DFT results

Task: estimate the r2SCAN+rVV10 with HSE06 band edges result for a sulfur monovacancy in DyKS2 (space group R-3m, #166) (in the growth that favours it most) (remark: further charges may be stable).
Answer: formation energy with Fermi level at valence band top (charge +2) -3.35 eV, formation energy with Fermi level at valence band top (charge +1) -1.55 eV and formation energy with Fermi level at valence band top (charge 0) 1.25 eV